Simulation summary

monoclinic HfO2(001) between TiN(111) electrodes, O atom (bonded to 2 Hf at 2.15 to 2.17 Å and 3 Ti at 2.15 to 2.42 Å; 3.1 Å from the defect's centre; 1.4 Å outside the electrode's outer plane) at interstitial N (1.4 Å outside the electrode's outer plane) in a stack by LAK ΔSCF on r2SCAN geometries (remark: atoms' shifts narrowly missed their lab check; one small model of the interface) => O 1s chemical shift relative to the same atom in the absence of the defect 0.15 eV
the reaction N2O* → N2* + O* on Rh(111) precovered with 1.9 (Cp) per nm², 1.57 nm² cell by harmonic transition-state theory on rev-vdW-DF2 (remark: this method missed its lab check on clean surfaces' barriers) => log10 k_f(200 °C) in s⁻¹ 12.5, log10 k_f(300 °C) in s⁻¹ 12.6, log10 k_f(400 °C) in s⁻¹ 12.7, log10 of the reverse reaction rate per site in s⁻¹ at unit coverages and 300 °C -8.5, log10 of the reactive uptake coefficient at 300 °C, excluding site blocking by the layer 0.0
β-phase Si3N4(0001) at coverages of 6.0 NH2 nm⁻² and 6.0 NH nm⁻², reaction N-InMe2* + N2H4 → N-InMe(NHNH2)* + CH4 (co-reactant's ligand exchange; following N-H* + InMe3 → N-InMe2* + CH4; the grafted In is bonded to one N and two NH2 of the surface), slab area 1.50 nm² per cell by RPBE//r2SCAN+rVV10 (remark: not checked against measurements) => reaction energy from separated reactants to separated products -0.43 eV, net energy change from isolated reactants to isolated products at the most favorable site examined -0.68 eV, ΔE_rxn from separated reactants to products still adsorbed on the surface -0.36 eV, E_des of the gas-phase product -0.07 eV
MgAl2O4 spinel in Fd-3m, Ru on Mg's site, in the growth that favours it most, with chemical potentials relative to the elements of 0 eV for Ru and -4.45 eV for Mg by r2SCAN with HSE06 band edges (remark: the defect may not keep this charge in a larger cell; an unsure finite-size correction; not checked against measurements) => defect formation energy of the -3 charge state for E_F at the valence band edge 23.22 eV
α-Al2O3 in R-3c, C-Zn pair (CO–ZnAl), charge -1, spin 1, about C1 symmetry, nucleus: Al with 5 O at 1.86 to 1.99 Å and 1 C at 1.94 Å, 1.94 Å from the atom with the most spin by HSE06 (remark: the isotropic part lacks core polarization) => smallest-magnitude principal component of A(²⁷Al) 23.5 MHz, intermediate-magnitude principal value of the ²⁷Al hyperfine tensor 24.7 MHz, largest-magnitude principal value of the ²⁷Al hyperfine tensor 39.7 MHz
monoclinic-phase HfO2(-111) without adsorbates, one impact of a neutral 25 eV N atom, normal incidence, impact parameters 0.80 Å to O (1.2 Å deep) and 1.59 Å to Hf (1.2 Å deep), slab at 0 K, depth measured from the topmost host atom, positive inward by r2SCAN molecular dynamics (remark: one trajectory, not a mean) => distance of the incident particle from the nearest target atom 18.6 fs into the simulation 1.03 Å, distance of the incident particle from the nearest target atom 23.1 fs into the simulation 1.39 Å, distance of the incident particle from the nearest target atom 64.1 fs into the simulation 2.08 Å, distance of the incident particle from the nearest target atom 130.4 fs into the simulation 1.65 Å, distance of the incident particle from the nearest target atom 230.6 fs into the simulation 1.57 Å, distance of the incident particle from the nearest target atom 373.3 fs into the simulation 1.22 Å
monoclinic Ga2O3, Ca-Cl pair (CaGa–ClO), most favourable atomic arrangement for each defect charge by HSE06 (remark: not checked against measurements) => minimum principal component of the elastic dipole tensor for q = 0 (positive = expansive) 22.0 eV, intermediate eigenvalue of the elastic dipole tensor in charge state 0 (positive for lattice expansion) 24.6 eV, largest principal value of the elastic dipole tensor in charge state 0 (positive for lattice expansion) 28.1 eV
parallel bilayer of Bi2SeTe2 in AbCaB BcAbC stacking, sites labeled bottom to top, uppercase for anions and lowercase for cations by LDA (remark: not checked against measurements) => energy relative to AbCaB CaBcA stacking 163.26 meV per unit cell, interlayer spacing d (between the facing atomic planes) 3.740 Å
α-cristobalite SiO2(101) with 4.9 single silanols per nm², F atom (in a molecule with no bond to the surface; bonded to Br) of intact adsorbed BrF3, coverage 0.61 per nm² by r2SCAN ΔSCF on r2SCAN+rVV10 geometries (remark: not checked against measurements; less sure, as electrons probably drifted into a level that the hole pulls down) => F 1s core-level shift relative to F bonded to Br in gas-phase BrF3 (heavy-atom neighbor at 1.74 Å) -1.73 eV, final-state (screening) part of the F 1s shift (relative to F bonded to Br in gaseous BrF3, 1.74 Å from its heavy neighbour) -1.29 eV
low-density a-InGaZnO4 model with ρ = 5.53 g·cm⁻³, Ga atom (bonded to 4 O; 3.05 Å from the defect) at an O vacancy with one H 4.3 Å away (charge +1; as H on metal; the missing O was bonded to 3 Ga and 1 Zn; the metals nearest to the vacant site are Ga at 2.1 Å, Zn at 2.2 Å, Ga at 2.4 Å, Ga at 2.5 Å and Ga at 3.1 Å) by r2SCAN (remark: such values missed their lab check; a learned potential made the glass; the structure isn't a minimum in HSE06) => gallium-71 quadrupolar coupling C_Q 14.5 MHz, asymmetry η_Q of the quadrupole coupling tensor 0.49
lone Ag adatom at a square-microfaceted A step on Pd(111) by transition-state theory on RPBE with PBEsol's prefactor (remark: the same calculation in r2SCAN+rVV10 missed its lab check on barriers; the slab's magnetism may be an artefact) => single-path hop rate of a step-attached adatom along the step foot at 25 °C 2.2e+08 s⁻¹, single-path hop rate of a step-attached adatom along the step foot at 100 °C 1.5e+09 s⁻¹, single-path hop rate of a step-attached adatom along the step foot at 250 °C 1.3e+10 s⁻¹, single-path hop rate of a step-attached adatom along the step foot at 400 °C 4.3e+10 s⁻¹
polar orthorhombic (Pca21) HfO2 with Ca on 6.25% of the cation sites and Ta on 12.5% of the cation sites, stress-free, one quasi-random Hf26Ta4Ca2O64 cell, lowest unconstrained path found for polarization reversal in 32 formula units by HSE06 on r2SCAN+rVV10 geometries => computed band gap E_g (at the transition state) 5.34 eV
WSi2 in I4/mmm, Ge diffusion via vacancies, substitutional on the Si site, paired with V_Si by PBEsol on r2SCAN geometries (remark: not checked against measurements; may not be converged with the cell's size) => impurity–vacancy binding energy (positive if attractive) 0.19 eV
hydroxylated hexagonal La2O3(0001) with 10.0 × 10¹⁴ OH per cm², band of the bend of OH bonded to two La (mixed with the bend of OH bonded to three La; the 3rd highest in wavenumber of 3 such; one mode per cell) at the reacting site before the step O-H* + MoO2Cl2 → O-MoO2Cl* + HCl, supercell cross-section 1.2 nm² by r2SCAN+rVV10 (remark: such values missed their lab check in r2SCAN+rVV10; one of several forms of this termination) => harmonic vibrational frequency 463 cm⁻¹, harmonic wavenumber after deuteration (H → D) 365 cm⁻¹
bilayer of H-WSTe (S-W-Te from the bottom) on H-WSTe (Te-W-S from the bottom) in AbA BaB stacking, sites labeled bottom to top, uppercase for anions and lowercase for cations by LDA (remark: not checked against measurements) => valence band edge E_v relative to the vacuum above the top surface -3.794 eV, E_CBM − E_vac (top side) -3.397 eV
isolated Zn adatom on Ru(0001) by transition-state theory on RPBE with r2SCAN+rVV10's prefactor (remark: the same calculation in r2SCAN+rVV10 missed its lab check on barriers; only a scale, as the barrier is under 3 kT) => hopping rate per path in the easiest direction at 25 °C 1e+11 s⁻¹, hopping rate per path in the easiest direction at 100 °C 1.9e+11 s⁻¹, hopping rate per path in the easiest direction at 250 °C 3.6e+11 s⁻¹, hopping rate per path in the easiest direction at 400 °C 5.2e+11 s⁻¹
otherwise H-covered Si(110), band of the rock of GeH2 bonded to Ge and Si (mixed with the rock of GeH3 bonded to Ge; one mode per cell) at the reacting site after the step Ge2H6(g) → Ge2H5* + H* (at two bonded surface atoms (bare Si and bare Si)), 1.3 nm² cell by r2SCAN+rVV10 (remark: the product may have lower forms; less sure, as it couples to atoms that were held) => fraction of the band's vibrational character from the assigned motion 63 %
CF2/Ir(100) by rev-vdW-DF2 (remark: this method missed its lab check) => formation energy E_f with respect to gaseous HF, CH4 and H2 1.54 eV
(001)-oriented polar orthorhombic Hf0.5Zr0.5O2 (space group Pca2_1) between short-circuited tantalum-terminated TaN(111) electrodes, 8 cation planes thick, ordered alloy, rock-salt TaN strained to fit the film, abrupt single-domain model, polarization counted from cubic fluorite, with 1 O added for each outermost cation at its top interface, polarized away from the top interface by r2SCAN+rVV10 (remark: not checked against measurements; an electrode reconstructed in the reference capacitor; includes any change in the interface's reconstruction) => O insertion energy at the stoichiometric interface (μ_O from O2 at 0 K, no correction applied) -5.11 eV per O added
2H-AlN, Y-N pair (Y_Al–N_i), charge 0, spin 1/2, about Cs symmetry, nucleus: Al with 4 N at 1.90 to 1.92 Å, 2.96 Å from the atom with the most spin by DD-PBE0 on HSE06 geometries (remark: the isotropic part lacks core polarization) => isotropic ²⁷Al HFCC -2.48 MHz, ²⁷Al dipolar hyperfine coupling b (A_∥ = a_iso + 2b) 0.44 MHz
amorphous Si4O5N2, reaction Si-N + HBr → Si-Br + H-N of one molecule with one Si-N bond, at one 1.75 Å bond picked for a low transition state, with the attacked Si bonded to 2 O and 2 N, and the leaving N to 3 Si at angles of 115° and 129° to the bond, in the product by r2SCAN+rVV10 (remark: a learned potential made the glass; the attacked bond doesn't fully break) => Bader charge on the attacked Si atom 3.08 e, net atomic charge of the leaving N from Bader analysis -2.03 e, Bader effective charge of the Br atom originating from the molecule -0.66 e, QTAIM charge of the transferred H atom 0.47 e
H at an interstitial site in amorphous In-Si oxide (In:Si = 5:1 at. ratio), structure 6, 155 atoms per cell by HSE06 (relaxed in HSE06) (remark: a learned potential made the glass; the activation energy is too high, to judge by measurements on In-Ga-Zn oxides) => E_m (long-range, from the deepest site), q = +1 1.71 eV
4H-SiC in P63mc, Al on Si's site next to Cl on C's site, 4H polytype, charge +1, spin 1/2, on the hexagonal site of C and the hexagonal site of Si, about Cs symmetry, nucleus: Si with 4 C at 1.88 to 1.90 Å and 1 Si at 2.62 Å, 2.62 Å from the atom with the most spin, mean of 2 alike by r2SCAN on HSE06 geometries (remark: the isotropic part lacks core polarization) => isotropic hyperfine constant a(²⁹Si) -22.9 MHz, anisotropic HF interaction constant b for ²⁹Si (defined by A∥ = a + 2b) -0.96 MHz
amorphous In-Ga-Zn oxide (In:Ga:Zn = 1:2:1), In atom (bonded to 5 O; to 6 O without the defect; 2.48 Å from the defect) at an O vacancy (charge +2; the missing O was bonded to 2 In, 1 Ga and 1 Zn; nearest metals In at 2.3 Å, In at 2.5 Å, Ga at 2.5 Å, Zn at 2.5 Å and In at 3.3 Å) by r2SCAN (remark: such values missed their lab check, which had only other elements; a learned potential made the glass) => indium-115 quadrupolar coupling C_Q 345 MHz, asymmetry η_Q of the quadrupole coupling tensor 0.28
otherwise hydrogen-terminated diamond (110), reaction BH2* → BH* + H* (decomposition of an adsorbed fragment; the group's H moves to a surface C atom that is bonded to its site) at two bonded surface atoms (C-BH2 and bare C), slab area 1.07 nm² per cell by r2SCAN+rVV10 (remark: other bonds change too; the surface rearranged as it relaxed) => TS bond length of the new H-C bond 1.51 Å, TS bond length of the scissile B-H bond 1.32 Å, lower limit on ν_i of the TS imaginary mode 1166 cm⁻¹
reaction Ru(chd)(CO)3* → Ru(chd)(CO)2* + CO* on Al-terminated RuAl(100) precovered with 14.9 Al per nm², 1.61 nm² cell, chd: 1,3-cyclohexadiene by harmonic transition-state theory on RPBE//rev-vdW-DF2 (remark: the surface itself rearranges; the saddle has no imaginary mode on a rigid slab; the layer is metastable; may be too fast, as any rise to the separated fragments isn't counted; the reactant is unbound in this method, so this means little) => log10 k_f(200 °C) in s⁻¹ 5.1, log10 k_f(300 °C) in s⁻¹ 6.3, log10 k_f(400 °C) in s⁻¹ 7.2
Ta at the Σ3 (112)[1-10] coherent twin boundary in bcc W, substitutional solute on the W site, 8.13 atoms nm⁻² by PBEsol + Landauer transport (remark: the same calculation in r2SCAN missed its lab check on pure metals' clean boundaries; the solute hardly binds there; the solute's site lies off the boundary plane; may not be converged) => solute contribution to the specific grain boundary resistance 0.228 fΩ m², ASR (area-specific resistance) 1.19 fΩ m², mean electron reflection probability 52.3 %, G/A (Landauer) 0.4392 ×10¹⁵ S/m²
AlAs(110) clean surface, neutral Te atom on As's site, periodic surface cell, 1.36 nm² by rev-vdW-DF2//r2SCAN+rVV10 (remark: r2SCAN+rVV10 missed its lab check) => segregation energy, 6th atomic layer → first (top) atomic layer (negative = favourable) -0.92 eV, E_seg (layer 6 → layer 2), negative if favorable -0.34 eV, subsurface segregation energy from layer 6 to layer 3, negative if favored -0.38 eV, E_seg(6→4), negative = favourable -0.21 eV
ordered Hf0.5Zr0.5O2 in Pc, Ta-O pair (Ta_Hf–O_i), polar orthorhombic phase, Hf and Zr in alternate (001) planes, charge -2, spin 1/2, about C1 symmetry, nucleus: Ta with 8 O at 2.00 to 2.65 Å, part of the defect and with the most spin by DD-PBE0 on HSE06 geometries => local spin population from Voronoi analysis 0.671 electrons
Ge-doped tetragonal Hf0.75Zr0.25O2 (P42/nmc) with 6.25% of the cation sites substituted, zero stress, one Hf23Zr7Ge2O64 special quasirandom structure (SQS) by PBEsol (remark: the same calculation in r2SCAN+rVV10 missed its lab check; the tetragonal cell is distorted, and is tetragonal only on average; the cell is held, and may deform if free) => direction-averaged clamped-strain static permittivity 47.2, ε_min^S (static, smallest principal value) 20.1, intermediate principal static dielectric constant (strain-clamped) 52.1, maximum principal static dielectric constant, strain-clamped 69.4
O_i near the a-ZrO2/a-Al2O3 interface, site in a-Al2O3 at 5.1 Å from interface no. 2, bound to 2 O in the +2 state and to 3 Al in the -2 state by HISS (remark: one site in one model; a metastable level in HSE06; its depth differs with its charge; the same calculation in HSE06 missed its lab check) => (+2/+1) charge transition level above the a-ZrO2 VBM 1.65 eV
non-crystalline GeSe2, one HCl molecule, at one supercell's bottleneck, with a closest H–Se contact of 2.02 Å and its centre 1.99 Å from the nearest atom of the empty host by r2SCAN on r2SCAN+rVV10 geometries (remark: not checked against measurements; a learned potential made the glass; a lower path may be missing) => permeation barrier (highest point on the lowest-barrier path through the glass, relative to the free gas) 0.77 eV, diffusion barrier (highest point on the lowest-barrier path through the glass, relative to the lowest-energy site) 0.87 eV